DFT results

## Ag2Cd3HgAl2S8 (Pm)
PET-OMat-S (machine-learned potential) results
incompressibility: 49 GPa

## Al4S3SeTe2 (Cm)
GGA-PBEsol results
incompressibility: 27 GPa

## CoPd4Pt4 (Cm)
PET-OMat-S (machine-learned potential) results
incompressibility: 196 GPa

## CaAuBi2 (I4/mmm)
r²SCAN results
incompressibility: 50 GPa

## W
r²SCAN results
incompressibility: 323 GPa
measured: bulk modulus = 311 GPa (bcc)

## TaMo2S6 (Cm)
rVV10 results
incompressibility: 57 GPa

## CoHf3TaZr (Imm2)
SevenNet-0 (machine-learned potential) results
incompressibility: 122 GPa

## N2S2SeY4 (C2/m)
PET-MAD-S 1.6+D3(BJ) (machine-learned potential) results
incompressibility: 74 GPa

## CoNi4 (I4/m)
MACE-MPA-0 (machine-learned potential) results
incompressibility: 219 GPa

## HfZn3Ga3 (R-3m)
HSE results
incompressibility: 81 GPa

## Al4Cu2Fe (I4/mmm)
HSE results
incompressibility: 124 GPa

## SrCa3Ru2Ga2 (Cm)
PET-OMAD-S (machine-learned potential) results
incompressibility: 39 GPa

## GaPt5Zn4 (P4/mmm)
PET-MAD-S 1.6 (machine-learned potential) results
incompressibility: 177 GPa

## Se3W (Cmcm)
r²SCAN+rVV10 results
incompressibility: 39 GPa

## AsHfMg (Fmmm)
r²SCAN results
incompressibility: 87 GPa

## La2Mg3Pd2 (C2/m)
MACE-MPA-0 (machine-learned potential) results
incompressibility: 54 GPa

## Cr4Ga (I4/m)
SevenNet-l3i5 (machine-learned potential) results
incompressibility: 171 GPa

## Ba2Sc2Cu2Te3Se3 (Cm)
MACE-MPA-0 (machine-learned potential) results
incompressibility: 38 GPa

## Au2AgZn (P4/mmm)
GGA-PBEsol results
incompressibility: 143 GPa

## Cl6CsNaRbY (F-43m)
LDA results
incompressibility: 28 GPa

## Cd3SSe2Te3Zn3 (Cm)
GGA-PBEsol results
incompressibility: 51 GPa

## Au7Ag2In2 (C2/m)
GGA-PBEsol results
incompressibility: 117 GPa

## Fe4S4Se3Te (Cm)
PET-OMat-S (machine-learned potential) results
incompressibility: 129 GPa

## BaGa5 (P6/mmm)
GGA-PBEsol results
incompressibility: 47 GPa